* Hf4MoSe8Te2 in P3m1: DFT-HSE06 electronic density of states near the Fermi level (within about 0.4 eV) 0.205 states/eV per atom
* Mg<sub>4</sub>SSb<sub>2</sub> in I4/mmm: DFT-PBEsol (remark: doubtful: the gap is so narrow that the bands may be crossed or inverted) computed energy gap 0.0 eV
* O<sub>4</sub>TaTi in I-4m2: DFT (LDA) electronic density of states near the Fermi level (within about 0.2 eV) 0.752 states/eV per atom, spin polarization near the Fermi level 81.36 %, maximum spin magnetic moment on a single atom 0.475 μB
* ScOs2 in Fd-3m: DFT-HSE06 computed energy gap 0.0 eV; vs expt.: ScOs2 (C14, P63/mmc): band gap 0 eV (a metal, no gap)
* AsB<sub>4</sub>BiSb<sub>2</sub> in Amm2, +1.6% biaxial strain parallel to (001): B3PW91 computed minimum direct band gap 1.407 eV, median optical excitation energy 5.748 eV
* Fe8InGaAl6 in Fmmm, spins ferromagnetic: BEEF-vdW total magnetic moment per atom 0.4 μB/atom
* In2AlP2As in P3m1, +1.6% biaxial strain in the (0001) plane, other dimensions held: DFT-r2SCAN CBM effective mass 0.09 m₀
* WMn2Ge in P4/mmm, +2.25% biaxial strain in the (001) plane, other dimensions held: WC electronic density of states near the Fermi level (within about 0.2 eV) 0.472 states/eV per atom, mean magnitude of the group velocity on the Fermi surface 3.186 10⁵ m/s
* Mg<sub>4</sub>NiSc<sub>5</sub> in P4/mmm: DFT (LDA) wavenumber of the lowest-lying optical phonon at the Brillouin zone centre (negative if imaginary) 61.40 cm^-1
* SiTaV in I4/mmm, in the ZrTaSi lattice: DFT-r2SCAN electronic density of states near the Fermi level (within about 0.2 eV) 1.012 states/eV per atom
* Cr<sub>3</sub>Ir<sub>13</sub> in Amm2: DFT-HSE06 (remark: doubtful) total magnetic moment per atom 0.4 μB/atom
* Co<sub>2</sub>SbZr in P6<sub>3</sub>/mmc: r2SCAN+rVV10 V/N 15 Å^3/atom